Simulation summary

With PBEsol (partly with r2SCAN force constants) + T-matrix and Boltzmann transport, we obtain for interstitial O in AlSb (F-43m) (neutral, 1e20 defects/cm³) (remark: the same calculation in r2SCAN missed its lab check; from a small supercell, whose images affect the defect strongly; rough, as an atom is too loosely held to be harmonic) a reduction of the lattice thermal conductivity at 300 K of 45 % and an added thermal resistivity at 300 K of 20 m K/kW.

Calculations on a boron interstitial in cubic gallium phosphide (1E20 defects/cc, defect charge +1, free-carrier scattering off) with r2SCAN + T-matrix and Boltzmann transport (remark: this method missed its lab check on dopants that give free carriers; the defect's scattering is probably a little low) yield a reduction of the lattice thermal conductivity at 300 K of 72 % and an added thermal resistivity at 300 K of 24 m K/kW.

Calculations on a boron interstitial in argutite (germania) (+3 charge state, 1 × 10²⁰ defects per cm³, excluding scattering by free carriers, isotropic average) with r2SCAN + T-matrix and Boltzmann transport (remark: this method missed its lab check on dopants that give free carriers; the defect's scattering is probably a little low) yield a reduction of the lattice thermal conductivity at 300 K of 31 % and an added thermal resistivity at 300 K of 8.3 m K/kW.

Calculations on a copper interstitial in corundum (aluminum oxide) (orientation-averaged, 1E20 defects/cm3, defect charge +2 e, 1 unpaired e⁻, free-carrier scattering not included) with r2SCAN + T-matrix and Boltzmann transport (remark: this method missed its lab check on dopants that give free carriers; the defect's scattering is probably a little low; leaves out scattering by the defect's spin or reorientation) yield a reduction of the lattice thermal conductivity at 300 K of 40 % and an added thermal resistivity at 300 K of 17 m K/kW.

With r2SCAN + T-matrix and Boltzmann transport, we obtain for copper replacing boron in c-boron nitride (net charge -1, 1 unpaired e⁻, 1E20 defects/cc, free-carrier scattering omitted) (remark: this method missed its lab check on dopants that give free carriers; the defect's scattering is probably a little low; leaves out scattering by the defect's spin or reorientation; rough, as its electronic state depends on the k-points; the force constants are rough) a reduction of the lattice thermal conductivity at 300 K of 67 % and an added thermal resistivity at 300 K of 2.5 m K/kW.

With HSE06 (partly with r2SCAN force constants) + T-matrix and Boltzmann transport, we obtain for a carbon interstitial in bixbyite indium(III) oxide (1E20 defects/cc, defect charge +4, free-carrier scattering off) (remark: the same calculation in r2SCAN missed its lab check on dopants that give free carriers; the defect's scattering is probably a little low) a reduction of the lattice thermal conductivity at 300 K of 36 % and an added thermal resistivity at 300 K of 43 m K/kW.

Calculations on tungsten replacing carbon in 4H-silicon carbide (4H, W on the C(h) site, off-center (interstitial–vacancy-like), q = +3, 1 unpaired electron, 1×10²⁰ cm⁻³, no free-carrier scattering, direction-averaged) with HSE06 (partly with r2SCAN force constants) + T-matrix and Boltzmann transport (remark: the same calculation in r2SCAN missed its lab check on dopants that give free carriers; the defect's scattering is probably a little low; leaves out scattering by the defect's spin or reorientation; from a small supercell, whose images affect the defect strongly) yield a reduction of the lattice thermal conductivity at 300 K of 81 % and an added thermal resistivity at 300 K of 9.2 m K/kW.

With PBEsol (partly with r2SCAN force constants) + T-matrix and Boltzmann transport, we obtain for vanadium replacing indium in wurtzite indium nitride (+2 charge state, 1 × 10²⁰ defects per cm³, excluding scattering by free carriers, isotropic average) (remark: the same calculation in r2SCAN missed its lab check on dopants that give free carriers; the defect's scattering is probably a little low; the change in the bonds probably reaches beyond the atoms calculated; from a small supercell, whose images affect the defect strongly; the host's gap nearly or wholly closes in this functional) a reduction of the lattice thermal conductivity at 300 K of 50 % and an added thermal resistivity at 300 K of 9.0 m K/kW.